DFT results

| Crystal | Space group | System | Method | Remark | Result |
|---|---|---|---|---|---|
| gas-phase ion-pair formation e⁻ + W(NMe2) → W⁻ + NMe2⁺ (rearranged) + e⁻ | - | - | PBE0-D3(BJ)//ωB97X-D3(BJ) | not checked against measurements | minimum energy thermochemically required for the reaction at 0 K 8.26 eV |
| rutile-phase GeO₂ (space group P42/mnm) with 2.08% of the Ge atoms replaced by Ce (7.5×10²⁰ cm⁻³) | - | periodic array of neutral dopants, at the undoped r2SCAN lattice, a competing form, site symmetry mm2 | r2SCAN meta-GGA | not checked against measurements | energy relative to the preferred form with site symmetry mmm 0.000 eV; avg. NN bond length at the Ce atom 2.145 Å; minimum nearest-neighbour distance of Ce 2.116 Å; longest bond distance from Ce to its first coordination shell 2.190 Å; displacement Δr of Ce relative to the host lattice site 0.17 Å |
| rutile germanium dioxide | - | chromium replacing germanium, charge +1, spin 1/2, about D2h symmetry, nucleus: Cr with 6 O at 1.84 to 1.88 Å, part of the defect and with the most spin | DD-PBE0 on HSE06 geometries | - | integrated spin magnetization in the atom's Voronoi volume 1.285 electrons |
| amorphous Ga-Zn oxide (Ga:Zn = 1:5) | - | Ga atom (bonded to 4 O at 1.82 to 1.95 Å), defect-free, quenched sample 3 | HSE06 on r2SCAN geometries | such values missed their lab check; a learned potential made the glass | ⁷¹Ga QCC (C_Q) 23.2 MHz |
| Pt interstitial in a-MoN | - | relaxation started from the biggest holes in the network, averaged over sites | PBEsol on r2SCAN geometries | not checked against measurements; a learned potential made the glass; an estimate, as the glass settled further at some sites | insertion energy relative to bulk Pt 0.52 eV |
| polar orthorhombic (Pca21) ZrO2 with Sc on 6.25% of the cation sites and W on 3.12% of the cation sites | - | stress-free, one quasi-random Zr29Sc2WO64 cell, uniform polarization reversal with oxygen crossing the cation planes, through Pbcm | r2SCAN+rVV10 | this method missed its lab check; real films switch at far lower fields | Ec,int from the path's maximum slope, forward direction 13.9 MV/cm; Ec (intrinsic, max. path slope, backward) 14.0 MV/cm |
| cubic diamond (carbon) | - | substitutional nitrogen dopant adjacent to a substitutional aluminum dopant, q = +1, S = 1/2, approximate Cs symmetry | HSE06 hybrid DFT | probably depends on the cell's size | summed spin population Σρ(Al) 0.05 electrons; summed spin population Σρ(C) 0.95 electrons; summed spin population Σρ(N) 0.00 electrons |
| Si | Fd-3m | ordered alloy with Se on 1 of 16 Si sites, neutral Si15Se cell of symmetry R3m, in shear on (111) along [11-2], other stresses relaxed | r2SCAN meta-GGA | the cell distorts with no load, and only one orientation of that was followed; a metastable form, as the cell has a lower one with no load | normal strain εn across the shear plane at γ = 11.8% 0.1 % |
| cadmium telluride (CdTe) | - | osmium replacing cadmium, total spin moment of 0 μB in the +2 charge state and 1 μB in the +1 charge state | DD-r2SCAN | such barriers missed their lab check, and real ones can be far lower | activation barrier for capture of an electron at charge +2, Marcus model 0.87 eV; classical hole-capture energy barrier from the crossing of the configuration-coordinate curves, initial charge +1 0.07 eV; Marcus barrier height for hole trapping at the defect with charge +1 0.06 eV |
| Al₂O₃ on In₀.₅Ga₀.₅As(001) with cation termination | - | Ga dangling bond (backed by two As and one O) with added OH (charge 0; 0.2 Å into the amorphous Al2O3 from the interface; nearest its centre are O at 0.6 Å, H at 1.0 Å and Ga at 1.4 Å) in a stack | PBEsol on HSE06 geometries | atoms' shifts narrowly missed their lab check; one small model of the interface; the alloy is an ordered stand-in | initial-state O 1s binding energy shift due to the defect, for a single atom 3.3 Å from the defect centre -0.04 eV; defect-induced Al 2p core-level binding energy shift (initial-state approximation, single atom at 3.3 Å from the defect centre, lower-valued of 2 groups there) 0.01 eV; defect-induced Al 2p core-level binding energy shift (initial-state approximation, single atom at 3.3 Å from the defect centre, higher-valued of 2 groups there) 0.07 eV; initial-state Al 2p binding energy shift due to the defect, for a single atom 3.6 Å from the defect centre 0.07 eV; initial-state In 3d binding energy shift due to the defect, for a single atom 3.7 Å from the defect centre -0.04 eV; initial-state O 1s binding energy shift due to the defect, for a single atom 3.9 Å from the defect centre 0.00 eV |
| zinc-blende SiGe | No. 216 | nickel replacing silicon, an ordered alloy, charge +1, spin 1/2, about C3v symmetry, nucleus: Si with 4 Ge at 2.40 to 2.41 Å, 3.91 Å from the atom with the most spin, mean of 3 alike | HSE06 hybrid DFT | sensitive to the k-mesh | integrated spin magnetization in the atom's Voronoi volume 0.020 electrons; net s-electron spin within the atom's projector augmented-wave sphere 0.001 electrons; p-orbital spin population in the atom's PAW sphere 0.004 electrons; d-projected spin magnetization within the atom's PAW sphere 0.002 electrons |
| a-InGaZnO (In:Ga:Zn = 2:1:1) | - | H atom (neighbours In at 1.81 Å (which has 4 O), In at 1.94 Å (5 O); nearest O at 2.61 and 2.69 Å) at an O vacancy holding one H (charge +1; as H on metal; the missing O was bonded to 3 In; nearest metals In at 1.9 Å, In at 2.1 Å, In at 2.3 Å, In at 3.1 Å and Ga at 3.3 Å) | HSE06 on r2SCAN geometries | such values missed their lab check, which had only other elements; a learned potential made the glass | nuclear quadrupole coupling constant C_Q of ²H 0.060 MHz; quadrupolar asymmetry parameter ηQ 0.30 |
| amorphous InZnO_x (In/Zn = 1/5) | - | Zn atom (bonded to 4 O; to 5 O without the defect; 2.17 Å from the defect) at an O vacancy (charge 0; the missing O was bonded to 1 In and 3 Zn; nearest metals In at 2.1 Å, Zn at 2.2 Å, Zn at 2.5 Å, Zn at 2.7 Å and Zn at 3.1 Å) | LAK on r2SCAN geometries | such values missed their lab check; a learned potential made the glass; it may ionize in a larger cell | ⁶⁷Zn quadrupole coupling C_Q (eQV_zz/h) -17.9 MHz |
| non-crystalline Al₂SiO₅ | - | reaction Al-O + NH3 → Al-NH2 + H-O of one molecule with one Al-O bond, single site chosen for a low-energy TS and product: bond length 1.72 Å, Al under attack bound to 4 O, departing O bound to 2 Al with a bond angle of 169° | rev-vdW-DF2 on r2SCAN+rVV10 geometries | barely checked against measurements; a learned potential made the glass; other bonds change too; probably about 0.2 eV too low, to judge by coupled cluster on molecules; the search is unsure in glasses with a metal; the attacked bond doesn't fully break | barrier height ΔE‡ relative to the infinitely separated molecule and glass -0.28 eV |
| Pb-doped In₂O₃ (Ia-3, 6.25% of In sites substituted, 1.9×10²¹ cm⁻³) | - | periodic supercell, dopant charge state q = 0, site next to 6 O, undoped r2SCAN cell parameters, site point group 2, SOC not included | HSE06 on r2SCAN geometries | not checked against measurements; another form is close in energy, and other methods may prefer it; its carriers are neither clearly free nor bound; the conduction band edge is ill-defined | energy change from undoped to doped crystal for the lowest majority-spin sublevel of the conduction band minimum -0.899 eV; majority-spin spectral weight of the lowest CBM sublevel 74 %; energy shift upon doping of the second-lowest majority-spin level of the split conduction band minimum 1.427 eV; spectral weight of the second-lowest component of the split conduction band edge, spin majority 24 % |
| HZO (HfZrO₄) | No. 7 | yttrium replacing hafnium, polar orthorhombic phase, Hf and Zr in alternate (001) planes, charge 0, spin 1/2, about C1 symmetry, nucleus: Zr with 7 O at 2.05 to 2.23 Å, 3.16 Å from the atom with the most spin | PBEsol on HSE06 geometries | a lower, rearranged state exists; the defect's images may have set the spin's place; the isotropic part is numerically unsure by about 3 MHz; the isotropic part lacks core polarization | isotropic hyperfine parameter a for zirconium-91 3.16 MHz |